Computed values

Crystal & Symmetry & System & Method & Remark & Result \\
\hline
surface Al vacancy on Al-terminated CuAl(11-1) (C2/m phase) & - & surface atoms displaced to the most stable 1×1 structure found, β = 125° setting & RPBE & the same calculation in r2SCAN missed its lab check on pure metals' adatoms; this form of the face wouldn't be stable in equilibrium; the path runs obliquely to this direction & migration barrier along [1-10] 0.79 eV; hopping barrier across [1-10] 0.79 eV \\
Cl loss from WH2Cl2⁺ to give WH2Cl⁺ in the gas phase & - & - & ωB97M-V//ωB97X-D3(BJ) & not checked against measurements & E_diss at 0 K 4.65 eV \\
sp²-bonded a-BN & - & one Cl2 molecule & r2SCAN+rVV10 & not checked against measurements; the glass is a bond-switching model; for the intact gas, which may also react with the glass & solution energy E_sol at the lowest-energy site (gas-phase reference, negative = bound, median over 5 simulation cells) -0.62 eV; ΔE_sol with ZPE (most stable site, relative to the free gas, < 0 if bound, median of 5 cells) -0.59 eV \\
the aqueous conversion of [Pb(C3H4N2)(H2O)4]²⁺ (roughly square pyramidal, singlet, ligand bound by 1 ring N, protonated at ring N) to [Pb(C3H4N2)(H2O)3]²⁺ (seesaw, singlet, ligand bound by 1 ring N, protonated at ring N) & - & balanced by liquid water; ligand, in any protonation state: pyrazole & r2SCAN-D4/SMD//B3LYP-D4 with no outer waters & not checked against measurements & standard Gibbs free energy change at 25 °C -4.6 kJ mol⁻¹ \\
hydroxylated monoclinic HfO2(-111), with 2.3 terminal OH and 2.3 bridging OH per nm² & - & C atom (in C2H7N, which has no bond to the surface; bonded to 3 H and N; one of 2 alike) of reacted Hf(NMe2)4 (split into C6H18HfN3 (on Hf and O) and C2H7N (with H from the slab, with no bond to the surface)), coverage 0.76 per nm² & PBEsol ΔSCF on r2SCAN+rVV10 geometries & not checked against measurements; other products may be lower & shift of the carbon 1s binding energy from that of carbon bonded to 3 H and one N in tetrakis(dimethylamino)hafnium vapour -0.12 eV \\
amorphous indium gallium zinc oxide with an atomic ratio of In:Ga:Zn = 5:1:6 & - & In atom (bonded to 4 O at 2.03 to 2.10 Å), undefected host, quenched structure no. 4 & r2SCAN with semicore states & such values missed their lab check, which had only other elements; a learned potential made the glass & ¹¹⁵In NMR quadrupolar coupling parameter C_Q 211 MHz \\
Re2Al & I4/mmm & Re on Al's site & RPBE + dilute-defect thermodynamics & not checked against measurements & apparent defect formation energy at 300 °C, stoichiometric composition 1.33 eV; Arrhenius formation energy at 300 °C in Al-rich material (0.2 at.% excess Al) 2.65 eV; Arrhenius formation energy at 300 °C in Re-rich material (0.2 at.% excess Re) 0.00 eV \\
bare W(110) versus amorphous Si3N4 with 4.3 NH2 and 4.3 NH per nm² & - & initial uptake of tetrakis(dimethylamido)hafnium after the inhibitor C6H6 (100 Pa; a full layer wherever it stays), precursor pressure of 10 Pa & transition-state theory on optB88-vdW//r2SCAN+rVV10 (no better than guessing on published processes) & r2SCAN+rVV10 missed its lab check on sticking probabilities; first steps on ideal surfaces, not a film's selectivity; one patch of a glass that a learned potential made; the slab has a lower form; this approach missed its lab check on selectivity; uptake on W(110) is rough & log10 of the uptake rate ratio of W(110) to Si3N4 at 150 °C -14.9; log10 of the uptake rate ratio of W(110) to Si3N4 at 250 °C -12.4; log10 of the uptake rate ratio of W(110) to Si3N4 at 350 °C -10.4 \\
a-Al2O3 with an OH site density of 7.2 sites/nm² & - & reaction O-H* + MoOCl4 → O-MoOCl3* + HCl at a full inhibitor layer of bis(dimethylamino)dimethylsilane (bound by SiMe2(NMe2)2 + H* → SiC4H12N* + C2H7N; 1.8 per nm²), less one molecule per cell,, lateral cell area 1.11 nm², under 10 Pa of gas & transition-state theory on r2SCAN+rVV10 & not checked against measurements; one patch of a glass that a learned potential made; the slab has a lower form; with estimated vibrations & k_B T² d ln k/dT for the reaction from the adsorbed state at 400 °C 0.11 eV; log10(ν / s⁻¹) of the reaction out of the adsorbed state at 400 °C 13.2; log10 of the rate constant from the adsorbed state in s⁻¹ at 400 °C 12.4; log10 of the reactive sticking coefficient at 400 °C 0.0 \\
wurtzite GaN & P63mc & interstitial W, in its lowest form at each charge & DD-r2SCAN & not checked against measurements & relaxation volume ΔV_rel of the +3 charge state, Fermi energy at the valence band edge 20.7 Å3; relaxation volume for q = +3, E_F at the CBM 38.8 Å3; gradient of formation energy against tensile biaxial strain, (001) plane, charge +3, p-type limit (E_F at VBM) -515 meV/%; strain derivative of the defect formation energy for uniaxial stress along [100] (tensile strain positive), charge state +3, E_F at the VBM, minimum over defect orientations -190 meV/%; formation energy change per unit tensile strain under [100] uniaxial stress, highest value over orientations, q = +3, E_F at the valence band maximum -165 meV/% \\
scandium and tungsten co-doped tetragonal-phase Hf0.5Zr0.5O2 (P42/nmc), at 6.25% and 3.12% of cation sites, respectively & - & fully relaxed, single Zr15Hf14Sc2WO64 SQS & r2SCAN meta-GGA & not checked against measurements & ⟨ε_∞⟩ 4.93 \\
diamond cubic Si & Fd-3m, cubic & Ni_i diffusion, path: the lowest for long-range travel, charge 0 & DFT (PBEsol) & a rival form or path lies close; the same calculation in r2SCAN missed its lab check & ΔP_min, lowest principal value of the transition-state elastic dipole tensor less the orientational average of the ground-state one (P > 0 for expansion) -2.4 eV; ΔP_2 (ΔP_1 ≤ ΔP_2 ≤ ΔP_3), principal values of the saddle-point elastic dipole minus the orientation-averaged ground-state dipole, positive = expansive -1.8 eV; largest principal value of the saddle-point elastic dipole tensor relative to the orientationally averaged ground-state dipole tensor (positive for lattice expansion) -1.6 eV \\
bare Ru(0001) versus amorphous Si3N4 with 4.3 NH2 and 4.3 NH per nm² & - & initial uptake of tetrakis(dimethylamido)titanium with no inhibitor, precursor pressure of 10 Pa & transition-state theory on r2SCAN+rVV10 (no better than guessing on published processes) & this method missed its lab check on sticking probabilities; first steps on ideal surfaces, not a film's selectivity; one patch of a glass that a learned potential made; the slab has a lower form; this approach missed its lab check on selectivity; uptake on Ru(0001) may be too high & log10 of the uptake rate ratio of Ru(0001) to Si3N4 at 150 °C 3.3; log10 of the uptake rate ratio of Ru(0001) to Si3N4 at 250 °C 4.2; log10 of the uptake rate ratio of Ru(0001) to Si3N4 at 350 °C 4.8 \\
interstitial O in amorphous In-Ga-O with an In/Ga atomic ratio of 3/1 & - & site relaxing to an O–O peroxide dimer in the 0 charge state, with neighbors Ga at 1.90 Å and In at 2.24 and 2.45 Å on one end, In at 2.18 and 2.28 Å on the other & HSE06 (relaxed in HSE06) & a learned potential made the glass; not checked against measurements, and a related check on crystals missed; one site in one model & correlation energy U -1.26 eV \\
unmodified tungsten (110) & - & ordered monolayer of the thiol C12H26S (R-SH → RS* + ½ H2, R = dodecyl) & rev-vdW-DF2 & this kind of calculation missed its lab check & energetically most favorable coverage on a per-molecule basis (out of 3.54, 4.04 and 4.72) 3.54 molecules/nm² \\
appearance of H⁺ from gaseous MoHCl2 under electron impact (co-products: MoCl2 + 2 e⁻) & - & - & PBE0-D3(BJ)//ωB97X-D3(BJ) & not checked against measurements & thermochemical threshold E_th(0 K) 16.02 eV \\
SiO2 on Si(001) (model 3) & - & added P atom (bonded to 3 Si at 2.24 to 2.30 Å; 0.8 Å into the Si from the interface) at a Si dangling bond (backed by three Si, a centre of the Pb family) with P in place of the Si (charge 0; 0.8 Å into the Si from the interface) in a stack & PBEsol ΔSCF on HSE06 geometries & atoms' shifts narrowly missed their lab check; one small model of the interface & binding energy of the phosphorus 2p3/2 core level with respect to the top of the silicon valence band, calibrated on one measured line 128.77 eV \\
bromellite (BeO) & - & vacancy on Be's site, defect charge -2, conc. 1E20 cm-3, w/o free-carrier scattering, directional avg. & HSE06 (partly with r2SCAN force constants) + T-matrix and Boltzmann transport & the same calculation in r2SCAN missed its lab check on dopants that give free carriers; the defect's scattering is probably a little low; a lower structure may have been missed; this charge state may not be the stable one & κ_L (300 K, boundary MFP 20 nm) 43.4 W/m-K; κ_L (300 K, boundary MFP 100 nm) 92.2 W/m-K; κ_L (300 K, boundary MFP 1000 nm) 150 W/m-K \\
Ir(111) (clean surface) & - & B atom (in BH; bonded to H, and to 3 Ir of the surface) of reacted BH3 (split into BH (on Ir) and 2 × H (on Ir)), surface coverage 0.98 nm⁻² & RPBE ΔSCF on r2SCAN+rVV10 geometries & not checked against measurements; other products may be lower & B 1s binding energy shift relative to B bonded to 3 H in gas-phase BH3, with the work function of the adsorbate-free surface added -4.08 eV \\
bare Ru(0001) slab & - & RuO4 adsorbed, 1.01 nm² of surface per supercell & transition-state theory on optB88-vdW//r2SCAN+rVV10 & not checked against measurements; a lower, reacted state exists & E_a(molecular desorption, 250 °C) in the Arrhenius rate law 4.08 eV; log10 k_des (k_des in s⁻¹) for desorption of the intact molecule at 150 °C -31.9; log10 k_des (k_des in s⁻¹) for desorption of the intact molecule at 250 °C -22.5; log10 k_des (k_des in s⁻¹) for desorption of the intact molecule at 350 °C -16.2; log10 k_des (k_des in s⁻¹) for desorption of the intact molecule at 450 °C -11.7 \\
ferroelectric t-PbZr0.5Ti0.5O3(001) (P4mm) between (001)-oriented silver plates with no voltage across them & - & 17 cation planes thick, ending in (Zr,Ti)O2, ordered alloy, fcc Ag strained to fit the film, abrupt single-domain model, planes counted from the interface that the polarization points away from & r2SCAN+rVV10 & not checked against measurements & local density of states at the Fermi energy in cation plane 1 0.0052 per eV per cation; local density of states at the Fermi energy in cation plane 2 0.0013 per eV per cation; local density of states at the Fermi energy in cation plane 3 0.00029 per eV per cation; local density of states at the Fermi energy in cation plane 4 3.3e-05 per eV per cation; local density of states at the Fermi energy in cation plane 5 1.1e-05 per eV per cation; local density of states at the Fermi energy in cation plane 6 1.1e-06 per eV per cation \\
C & P63/mmc & graphitic structure, in tension along [10-10], other stresses relaxed & rev-vdW-DF2 & the same calculation in r2SCAN+rVV10 missed its lab check & ideal strength in tension (first peak of the true stress vs. strain curve) 101.8 GPa \\
TiSi2 & Cmcm & randomly placed Ti atoms on Si sites, 12.1 per 100 lattice sites, or 18% of the Si sites & DFT (PBEsol) & a cell changed shape, which a film might not allow & g(E_F), electronic density of states per atom at the Fermi level 0.56 states/(eV atom) \\
amorphous Si3N4 & - & reaction Si-N + NH3 → Si-NH2 + H-N of one molecule with one Si-N bond, at one 1.74 Å bond picked as typical, with the attacked Si bonded to 4 N, and the leaving N to 3 Si at angles of 109° and 130° to the bond & transition-state theory on r2SCAN+rVV10 & not checked against measurements; a learned potential made the glass; other bonds change too; may be several orders of magnitude too high; the attacked bond doesn't fully break; a higher saddle may lie on the way; no tunnelling or back reaction & decadic logarithm of the rate in s⁻¹, normalised per bond, with the dissolved molecules in equilibrium with 1 bar of gas at 25 °C -41.6 \\